Crystal	System	Functional	Remark	Result
clean Si(001) 2×1	reaction NH3(g) → NH2* + H* (dissociative adsorption; NH2 goes to the Si atom and H to the Ge atom) at the two atoms of one dimer (bare Si and bare Ge), 2.36 nm² cell	r²SCAN+rVV10	not checked against measurements	adsorption energy before reaction (negative if bound) -1.69 eV; reaction energy (from the separated reactants to the product) -1.96 eV
bare α-quartz SiO2(0001), closed by siloxane bridges	reaction HfCl4 → HfCl3* + Cl* (dissociative adsorption), 1.44 nm² cell	RPBE//r²SCAN+rVV10	not checked against measurements	adsorption energy before reaction (negative if bound) 0.24 eV; reaction energy (from the separated reactants to the product, at the best site found) 4.77 eV
strained Si(001)-2x1:H (+1.5% in-plane, negative for compression)	reaction Si2H6(g) + H* → SiH3* + SiH4(g) (exchange with a surface group; the molecule's Si atom gives one of its own H atoms to the leaving group, and takes the surface's) at a surface Si atom, 2.44 nm² cell	HSE06-D3(BJ)//r²SCAN+rVV10	not checked against measurements	adsorption energy before reaction (negative if bound) -0.55 eV; reaction energy (from the separated reactants to the separated products) -0.39 eV; reaction energy (from the separated reactants to the adsorbed products, before desorption) -0.61 eV; desorption energy of the gaseous product 0.22 eV
clean Ge(001) 2×1	reaction SiH3Cl(g) → SiH3* + Cl* (dissociative adsorption; the two halves go to facing atoms of two dimer rows) at whichever two nearby dimer atoms give the lowest path (bare Ge and bare Ge), 2.56 nm² cell	RPBE//r²SCAN+rVV10	not checked against measurements	adsorption energy before reaction (negative if bound) 0.15 eV; reaction energy (from the separated reactants to the product) -0.47 eV; reaction energy (from the separated reactants to the product, at the best site found) -0.77 eV
NH2/NH-terminated a-Si3N4 (4.3 NH2 nm⁻², 4.3 NH nm⁻²)	etch step (*N)2(*NH)Si(NH2) + HF(g) → (*N)2(*NH)SiF + NH3(g) (HF replacing NH2), at the Si that starts bonded to N at 1.71, N at 1.71, N at 1.81 and N at 1.85 Å, whose 1.71 Å bond breaks, 1.16 nm² cell	rev-vdW-DF2//r²SCAN+rVV10	not checked against measurements; one patch of a glass that a learned potential made; one site of one small amorphous model; the surface is metastable, as it has a lower form	adsorption energy before reaction (negative if bound) -0.64 eV; reaction energy (from the separated reactants to the separated products, at the best site found) -0.92 eV
4H-polytype SiC, (000-1) surface with bilayer steps, remaining dangling bonds terminated by H	reaction SiHCl3(g) → SiHCl2* + Cl* (dissociative adsorption; SiHCl2 goes to the C atom and Cl to the Si atom) at an atom of a step's edge and the lower terrace's nearest (bare Si and bare C), 2.62 nm² cell	HSE06-D3(BJ)//r²SCAN+rVV10	not checked against measurements	adsorption energy before reaction (negative if bound) -0.72 eV; reaction energy (from the separated reactants to the product) -2.60 eV